Formula	Symmetry	Case	Theory	Remark	Result
amorphous Ta60Si15N25 (a-Ta60Si15N25)	-	structure obtained by quenching the liquid	LDA on PBEsol geometries	a learned potential made the glass	DOS at EF 0.46 states/(eV atom)
copper dialuminide	I4/mcm	freestanding (100) thin film (t = 1.7 nm), 17-atomic-layer slab with two Al-terminated surfaces, each cleaved 1.09 Å above the underlying Al layer	RPBE on rescaled r²SCAN geometries	-	DOS at EF 0.349 states/(eV atom)
TaN	P-6m2	randomly placed Si atoms on Ta sites, 5.9 per 100 lattice sites, or 12% of the Ta sites	LDA on PBEsol geometries	-	DOS at EF 0.14 states/(eV atom)
ruthenium aluminide	Pm-3m	freestanding (100) thin film (t = 0.75 nm), ordered array of 5.6 oxygen adatoms per nm² on the upper face of 5 atomic layers ending in aluminum on both sides	RPBE on rescaled r²SCAN geometries	-	density of states at the Fermi energy per conductor atom 0.527 states/(eV atom)
nickel monoaluminide	Pm-3m	freestanding (110) thin film (t = 1.21 nm), slab of 6 atomic layers, ordered H adlayer (8.6 atoms/nm²) on the top surface	r2SCAN meta-GGA	-	density of states at the Fermi energy per conductor atom 0.385 states/(eV atom)
trimolybdenum silicide	Pm-3n	freestanding (110) thin film (t = 0.43 nm), 5 atomic planes, top and bottom surfaces terminated by silicon	PBEsol on rescaled r²SCAN geometries	-	DOS at EF 0.658 states/(eV atom)
cobalt monosilicide	P2_13	random substitution of cobalt by silicon, Co-site fraction 12%, overall site fraction 6.2/100	DFT (PBEsol)	not fully relaxed	DOS at EF 0.45 states/(eV atom)
Ag	Fm-3m	free-standing 0.47 nm thick (111) film, 2 atomic layers	r2SCAN meta-GGA	-	DOS at EF 0.279 states/(eV atom)
nickel monosilicide	Pnma	freestanding (010) thin film (t = 0.67 nm), slab of 4 atomic layers, ordered H adlayer (3.5 atoms/nm²) on the top surface	r2SCAN meta-GGA	-	density of states at the Fermi energy per conductor atom 0.325 states/(eV atom)
TiN	Fm-3m	randomly placed N vacancies, 2.9 per 100 lattice sites, or 6% of the N sites	LDA on PBEsol geometries	-	DOS at EF 0.40 states/(eV atom)
tungsten carbide	P-6m2	freestanding (10-10) thin film (t = 0.51 nm), asymmetric slab of 4 atomic layers, C-terminated top surface	RPBE on rescaled r²SCAN geometries	functionals differ widely on its moments	DOS at EF 0.821 states/(eV atom)
iridium	Fm-3m	random substitution of iridium by aluminum, N_defects/N_sites = 5.8/100	DFT (PBEsol)	-	DOS at EF 0.87 states/(eV atom)